Calculated properties

Within hybrid DFT (HSE06), the (11-20) surface of RbScTe2 (rubidium scandium telluride) in P63/mmc (thickness t = 4.3 Å) is found to have a calculated band gap of 2.65 eV. NaB6C in Amm2 was studied in HSE12s, where its calculated band gap equals 2.33 eV. Within PBEsol+DMFT, a neutral Mn antisite on the Hf site in HfNbMn2 intermetallic in Fm-3m (32 atoms per supercell) is found to have a largest lasting moment of a d shell in the paramagnet of 1.714 μB and a largest instantaneous moment of a d shell of 2.654 μB. TiV3Cr8 in P-4m2 was studied in DFT (PBEsol), where its density of states within about 0.4 eV of the Fermi level equals 1.081 states/eV per atom and its energy of mixing from TiCr2 and VCr2 in the Fd-3m structure equals -4.831 meV/atom. Within vdW-DF2, a neutral Ga antisite on the Sc site (site 1 of 2) in Y3Sc2GaN6 (yttrium scandium gallium nitride) in Cm (36 atoms per supercell, pure elements as reference) (remark: doubtful: it includes the strain energy of another functional's geometry) is found to have a formation energy of 4.61 eV. The (10-10) surface of CrPdP (chromium palladium phosphide) in P-62m (thickness t = 16.4 Å) was studied in DFT (PBEsol), where its mean distance to the nearest neighbour equals 2.391 Å, its distance between the film's outermost nuclei equals 14.89 Å and its shortest distance between two atoms equals 2.318 Å. Within hybrid DFT (HSE06), a C-on-B substitution in a sheet of BSe (on 1 of 32 sublattice sites) is found to have an ionization potential of 3.31 eV. An ultrathin sheet of Sb3AsS6 was studied in DFT (PBEsol) (remark: doubtful), where its electron affinity equals 4.50 eV. Within DFT (PBEsol), a N-on-C substitution in Hf4ZrC4 (hafnium zirconium carbide) in I4/m (on 1 of 16 sublattice sites) (remark: doubtful: two programs disagree under PBEsol) is found to have a substitution energy of -2.07 eV. The (010) surface of FeCo5 intermetallic in Cmmm (thickness t = 5.3 Å) was studied in hybrid DFT (HSE06), where its net magnetic moment equals 2.13 μB per atom. An ultrathin sheet of Ga6Te5Se was studied in r2SCAN+D3(BJ)-ATM (remark: doubtful), where its ionization potential equals 5.26 eV. Within hybrid DFT (HSE06), CsRb2Ag3P2 in R-3m is found to have a formation energy of -0.36 eV per atom. Within DFT (r2SCAN), AuAsO3 (100) in C2/m (thickness t = 9.7 Å) is found to have a mean distance to the nearest neighbour of 1.845 Å, a distance between the film's outermost nuclei of 8.806 Å and a shortest distance between two atoms of 1.683 Å. Within DFT (PBEsol), a neutral Pu monovacancy in PuH2 (plutonium hydride) in Fm-3m (H-rich limit, 24-atom supercell) (remark: not the ground state) is found to have a formation energy of 1.67 eV. A W-on-Ti substitution in Ti3AuH3 (titanium gold hydride) in Pm-3n (on 1 of 12 sublattice sites) was studied in WC, where its density of states within about 0.4 eV of the Fermi level equals 0.593 states/eV per atom. Within hybrid DFT (HSE06), the (10-10) surface of Nb4V2Mo3 in P-3m1 (7.8 Å film) (remark: doubtful: it includes the strain energy of another functional's geometry) is found to have a surface energy of 2.90 J/m².